Calculated properties

When Ca<sub>3</sub>HfSn<sub>2</sub>N<sub>6</sub> (P-3m1, #164) is calculated with HSE06 with spin-orbit coupling where it matters, over all directions, the electron effective mass is 0.63 m0.

We ran r2SCAN on Ba2TiSi2O8 (P4bm) and found that its magnetic moment is 0.0 μB/atom.

We ran r2SCAN on the (110) surface of PdScTe (F-43m, #216) and found that its surface energy is 0.5 J m-2.

When Li<sub>2</sub>Ti<sub>2</sub>NiPdIn<sub>2</sub> (P-4m2, #115) is calculated with r2SCAN, the bulk modulus B<sub>0</sub> is 115 GPa.

We ran r2SCAN on MnOs<sub>3</sub>Al<sub>2</sub> (P-3m1, #164) and found that its ρ<sub>calc</sub> is 14.10 g/cm3, its energy above the convex hull of competing phases is 5 meV per atom, its cohesive energy is 6.17 eV per atom and its N(E<sub>F</sub>) is 0.45 per eV per atom.

We ran r2SCAN on HfZr2N (Cmc21) and found that its magnetic moment is 0.0 μB/atom.

We ran HSE06, on the structure from r2SCAN+rVV10 on Zr<sub>3</sub>SeS<sub>5</sub> (P31m, #157) and found that its high-frequency dielectric constant (HSE06) is 7.67.

Experiment gives VSi2 (P6422) a density of 4.71 g/cm³ (CrSi2 type, X-ray density). We ran PBEsol on hexagonal VSi<sub>2</sub> and found that its ρ<sub>calc</sub> is 4.77 g/cm3, its energy above the convex hull of competing phases is -208 meV per atom and its N(E<sub>F</sub>) is 0.70 per eV per atom.

When CuMoO<sub>2</sub> (R-3m, #166) (temperature: 300) is calculated with Boltzmann equation in r2SCAN+U (remark: without scattering by spins), the average lattice thermal conductivity at 300 K (r2SCAN+U) is 24.4 W m-1 K-1, the r2SCAN+U BTE phonon thermal conductivity κ<sub>ph</sub> in the direction of poorest heat conduction at 300 K is 19.99 W m-1 K-1 and the lattice thermal conductivity anisotropy κ<sub>max</sub>/κ<sub>min</sub> at 300 K (r2SCAN+U, BTE) is 1.66.

We ran r2SCAN on Nb<sub>3</sub>S<sub>4</sub> (P6<sub>3</sub>/m, #176) and found that its volume is 20 Å³ per atom.

We ran r2SCAN on the (30-32) surface of Mo<sub>2</sub>P (P-62m, #189) and found that its surface energy is 1.5 J m-2.

When MoSiN4 (P-6m2) is calculated with r2SCAN, the formation energy per atom is -0.2 eV per atom.